r²SCAN+rVV10//rev-vdW-DF2 run on reaction Al(CH3)2Cl* → Al(CH3)Cl* + CH3* on the Al/Rh termination of RhAl(110) precovered by Cl at 5.9 per nm², cell cross-section 1.01 nm^2 (remark: the same calculation in rev-vdW-DF2 missed its lab check on clean surfaces' barriers; the layer rearranges into a higher form than its reference, and a lower one may exist; an adsorbed state may be short-lived; the barrier may be too high, as the path starts above the reactants' lowest state) finished: activation energy from the adsorbed reactant = 0.58 eV
r²SCAN+rVV10//rev-vdW-DF2 run on the reaction Rh(CH2CHCH2)3* → Rh(CH2CHCH2)2(CH2CHCH)* + H* on Rh(211) precovered with 2.2 CH2CHCH2 per nm², 1.78 nm² cell (remark: the same calculation in rev-vdW-DF2 missed its lab check on clean surfaces' barriers; the slab's lower magnetic state isn't used) finished: activation energy from the adsorbed reactant = 0.35 eV, TS energy vs. gas-phase reactant = -2.44 eV, ETS(covered) − ETS(clean), both relative to the gas phase = 2.01 eV
rev-vdW-DF2 run on the reaction Ti(CH3)Cp2* → Ti(CH3)(Cp)* + (Cp)* on N/Ti-terminated TiN(100) (remark: this method missed its lab check) finished: activation energy from the adsorbed reactant = 0.17 eV
r²SCAN+rVV10//rev-vdW-DF2 run on reaction Co(tmeda)Cl2* → Co(tmeda)Cl* + Cl* on Co/Si-terminated CoSi(100) precovered with 3.8 I per nm², 1.56 nm² cell, tmeda: tetramethylethylenediamine (remark: the same calculation in rev-vdW-DF2 missed its lab check on clean surfaces' barriers; the energy of spin polarization is rev-vdW-DF2's; the search may have missed a lower arrangement of the layer; the slab's lower magnetic state isn't used; may be off by tenths of an eV, from the treatment of spin) finished: activation energy from the adsorbed reactant = 0.53 eV
r²SCAN+rVV10//rev-vdW-DF2 run on surface reaction Ti(CH3)Cl3* → TiCl3* + CH3* over Si-terminated C54-phase TiSi2(111) pre-covered by 5.9 I atoms per square nanometre, cell cross-section 1.36 nm^2 (remark: the same calculation in rev-vdW-DF2 missed its lab check on clean surfaces' barriers; an adsorbed state may be short-lived; the layer has a lower arrangement that the search missed; only an estimate, as no saddle converged) finished: activation energy from the adsorbed reactant = 0.48 eV
r²SCAN+rVV10//rev-vdW-DF2 run on the reaction Mo(HCl)(NH)* → Mo(NH)* + HCl* on Mo/N-terminated β-Mo2N(001) (remark: the same calculation in rev-vdW-DF2 missed its lab check) finished: activation energy from the adsorbed reactant = 0.38 eV
rev-vdW-DF2 run on reaction CH3CH(CH3)OH* → CH3CH(CH3)O* + H* on Mo(110) with 1.1 toluene per nm² preadsorbed, cell cross-section 1.75 nm^2 (remark: this method missed its lab check on clean surfaces' barriers) finished: activation energy from the adsorbed reactant = 0.24 eV
optB88-vdW//rev-vdW-DF2 run on elementary step CH3C(O)CHC(CH2)O* → CH3C(O)CHCCH2* + O* on the Si-precovered (15.3 per nm²) Si-terminated IrSi(011) surface, axes b < a < c, cell cross-section 1.57 nm^2 (remark: the same calculation in rev-vdW-DF2 missed its lab check on clean surfaces' barriers; the surface itself rearranges; an adsorbed state may be short-lived; the barrier may be too high, as the path starts above the reactants' lowest state; the layer is metastable) finished: activation energy from the adsorbed reactant = 1.08 eV